Computed values

At the r²SCAN+rVV10 level, a surface Co atom (bonded to 7 Si, and to Al of the adsorbate; 0.5 Å below the adsorbate-free surface's top heavy atom) beside reacted AlMeCl2 (split into AlCl2 (on Co) and CH3 (on Si)) on clean CoSi2(111) with the surface stacking sequence Si/Co/Si (adsorption density 0.91 nm⁻²) (remark: other products may be lower) shows a shortest bond length Co-Si of 2.25 Å, a longest bond length Co-Si of 2.39 Å and a bond length Co-Al (to the adsorbate) of 2.36 Å.